Ge2Se3 (space group P-3m1, no. 164) by vdW-DF-cx => calculated energy gap 0.0 eV [experiment: Ge2Se3 (amorphous): optical gap 1.8 eV]
V3Cu7Li2Te12 (space group Cmm2, no. 35) by r2SCANh => magnetization M 0.0 μB/atom
Li5Ag4GeSb2 (space group P3m1) by DFT-r2SCAN => mass per unit volume 6.23 g/cm³, energy above the convex hull of competing phases 58 meV/atom, E_coh per atom 2.71 eV/atom, DOS at EF 0.15 per eV per atom
Co3Te4 (space group Fd-3m) by DFT-r2SCAN (remark: the magnetic order is undecided) => maximum local magnetic moment 1.84 μB, saturation magnetic polarisation Js 0.00 T, magnitude of the spin polarisation of the Fermi-level density of states 0.00 %
MoCu2O4 (space group P-1, no. 2) by r2SCAN+U => magnetization M 0.0 μB/atom
TaRb2CsTe4 (space group Pnma, no. 62), temperature: 300 by r2SCAN+rVV10 => lattice contribution to the c-axis thermal conductivity at 300 K from Boltzmann transport theory at the r2SCAN level 0.23 W/mK
Ge19S22 (space group Amm2) by r2SCAN+D4 => modulus of elasticity in shear 16 GPa, E 40 GPa
Ga2Ti3V2O12 (space group C2/m) by r2SCAN+U => E_f -2.8 eV/atom
Be2GeS4(2 1 1) (space group I-4, no. 82) by r2SCAN+rVV10 (remark: may be polar) => surface energy per unit area 0.9 J m⁻²
Be3AgCu4 (space group P4/mmm, no. 123), spin-orbit: if heavy by anisotropic Eliashberg theory in r2SCAN => Tc (anisotropic Eliashberg, r2SCAN, any SOC correction included) 0.0 K
Re2Mo3C4 (space group R3m, no. 160) by DFT-r2SCAN => bulk modulus B 377 GPa
ordered Mg0.5Zn0.5O (space group P3m1, no. 156), temperature: 300 by DFT-r2SCAN => phonon thermal conductivity κph in the direction where it is highest, from the Boltzmann equation with r2SCAN at 300 K 49.94 W/mK, lattice contribution to the thermal conductivity at 300 K (directional average, single isotope per element, r2SCAN + BTE) 48.93 W/mK, four-phonon (4ph) share of scattering among the phonons responsible for heat transport at 300 K from the Peierls–Boltzmann equation in r2SCAN 6.7 %, phonon mean free path at 50% cumulative lattice thermal conductivity at 300 K (BTE, r2SCAN) 75.7 nm, aa component of the lattice thermal conductivity tensor at 300 K (BTE with r2SCAN force constants) 49.94 W/mK, lattice thermal cond. κ_latt ∥ b (T = 300 K, r2SCAN, Boltzmann eq.) 49.94 W/mK
IrLaSb3 (space group Pbcm, no. 57), gap: HSE06, wavelength: 193, period: 100, width: 30, height: 150 by r2SCAN, with independent particles => 193 nm refractive index (RI) of the film 1.55, k_film(193 nm) 2.28
PtBeS2 (space group P42/mmc, no. 131) by DFT-r2SCAN => mass per unit volume 6.73 g/cm³, energy above the convex hull of competing phases 47 meV/atom, E_coh per atom 4.68 eV/atom
In2B3Se3 (space group P-1, no. 2) by DFT-r2SCAN => E_f -0.4 eV/atom
InSb3O6 (space group I-42m, no. 121) by Meep, on r2SCAN+rVV10 with the gap of HSE06 => WGP extinction ratio at 193 nm 39.4 dB, transmittance of the wire-grid polariser at a wavelength of 193 nm 26 %
Ti10Ta5C12 (space group R3) by DFT-r2SCAN => magnetization M 0.0 μB/atom
Cd2Te3O8 (space group P1, no. 1) by DFT-r2SCAN => mass per unit volume 5.44 g/cm³, energy above the convex hull of competing phases 41 meV/atom, E_coh per atom 3.61 eV/atom
Ba2NiTeO6 (space group Fm-3m) by r2SCAN+U => mass per unit volume 6.91 g/cm³, energy above the convex hull of competing phases 6 meV/atom
Tl3GeTe3 (space group R-3, no. 148), temperature: 600, bands: hse06, carriers: holes, doping: 19 by perturbation theory (r2SCAN) => high-frequency dielectric constant used as input to AMSET 12.1
Sc6HfTa2C6N3 (space group P-31m) by DFT-r2SCAN => E_f -1.2 eV/atom
WP6F18 (space group R-3, no. 148) by r2SCAN+rVV10 => bulk modulus B 16 GPa
LaSm2Th4N7 (space group P63/mmc) by r2SCAN, for the best-conducting or the mean polarisation => energy of the lowest-lying plasmon mode for the most conducting or the mean polarization 2.07 eV
Pt2NiMgO6 (space group R3, no. 146) by r2SCAN+U => E_f -1.3 eV/atom